Computed values

1. Rh2Ca2As (space group Fdd2): r2SCAN+rVV10 degree of elongation of the equilibrium particle shape 1.05, flatness of the equilibrium crystal shape 1.139, percentage area of the main crystallographic form in the equilibrium habit 34 %, Wulff-averaged surface energy 1.30 J/m^2, formation energy of a 5 nm nanoparticle -0.601 eV atom⁻¹, equilibrium morphology sphericity 0.96
2. rocksalt HfN (space group Fm-3m): r2SCAN meta-GGA degree of elongation of the equilibrium particle shape 1, flatness of the equilibrium crystal shape 1, percentage area of the main crystallographic form in the equilibrium habit 67 %, Wulff-averaged surface energy 1.776 J/m^2, formation energy of a 5 nm nanoparticle -1.703 eV atom⁻¹, equilibrium morphology sphericity 0.87
3. MgSi2O5 (space group P-1): r2SCAN+rVV10 degree of elongation of the equilibrium particle shape 1.22, percentage area of the main crystallographic form in the equilibrium habit 25 %
4. ordered Hf0.25Zr0.75C (space group Pm-3m): r2SCAN meta-GGA degree of elongation of the equilibrium particle shape 1, flatness of the equilibrium crystal shape 1, percentage area of the main crystallographic form in the equilibrium habit 100 %, Wulff-averaged surface energy 1.745 J/m^2, formation energy of a 5 nm nanoparticle -0.810 eV atom⁻¹, equilibrium morphology sphericity 0.81
5. BiBa3O6 (space group P21/c): r2SCAN meta-GGA (remark: with most of the surface rearranged) degree of elongation of the equilibrium particle shape 1.31, flatness of the equilibrium crystal shape 1.04, percentage area of the main crystallographic form in the equilibrium habit 29 %, Wulff-averaged surface energy 0.331 J/m^2, formation energy of a 5 nm nanoparticle -2.082 eV atom⁻¹, equilibrium morphology sphericity 0.89
6. YbAu4 (space group I4/m): r2SCAN+rVV10 degree of elongation of the equilibrium particle shape 1.09, flatness of the equilibrium crystal shape 1, percentage area of the main crystallographic form in the equilibrium habit 43 %, Wulff-averaged surface energy 1.304 J/m^2, formation energy of a 5 nm nanoparticle -0.363 eV atom⁻¹, equilibrium morphology sphericity 0.94
7. RbSbCl6 (space group C2/c): r2SCAN+rVV10 degree of elongation of the equilibrium particle shape 1.132, flatness of the equilibrium crystal shape 1.19, percentage area of the main crystallographic form in the equilibrium habit 42 %, Wulff-averaged surface energy 0.16 J/m^2, formation energy of a 5 nm nanoparticle -1.321 eV atom⁻¹, equilibrium morphology sphericity 0.89
8. Cs2GeTe4 (space group Pnma): r2SCAN+rVV10 degree of elongation of the equilibrium particle shape 1.43, flatness of the equilibrium crystal shape 1.041, percentage area of the main crystallographic form in the equilibrium habit 40 %, Wulff-averaged surface energy 0.30 J/m^2, formation energy of a 5 nm nanoparticle -0.631 eV atom⁻¹, equilibrium morphology sphericity 0.91
9. K2NiF4-type MnSr2O4: r2SCAN meta-GGA degree of elongation of the equilibrium particle shape 1, flatness of the equilibrium crystal shape 1.591, percentage area of the main crystallographic form in the equilibrium habit 47 %, Wulff-averaged surface energy 0.93 J/m^2, formation energy of a 5 nm nanoparticle -2.666 eV atom⁻¹, equilibrium morphology sphericity 0.82
10. Ag2CuSbSe4 (space group I-42m): r2SCAN+rVV10 degree of elongation of the equilibrium particle shape 1.04, flatness of the equilibrium crystal shape 1, percentage area of the main crystallographic form in the equilibrium habit 36 %, Wulff-averaged surface energy 0.39 J/m^2, formation energy of a 5 nm nanoparticle -0.056 eV atom⁻¹, equilibrium morphology sphericity 0.955
11. In4Er3Li (space group P4/mmm): r2SCAN+rVV10 degree of elongation of the equilibrium particle shape 1, flatness of the equilibrium crystal shape 1.09, percentage area of the main crystallographic form in the equilibrium habit 32 %, Wulff-averaged surface energy 1.09 J/m^2, formation energy of a 5 nm nanoparticle -0.344 eV atom⁻¹, equilibrium morphology sphericity 0.94
12. beta-MoB: r2SCAN meta-GGA degree of elongation of the equilibrium particle shape 1.01, flatness of the equilibrium crystal shape 1.05, percentage area of the main crystallographic form in the equilibrium habit 58 %, Wulff-averaged surface energy 2.74 J/m^2, formation energy of a 5 nm nanoparticle -0.282 eV atom⁻¹, equilibrium morphology sphericity 0.92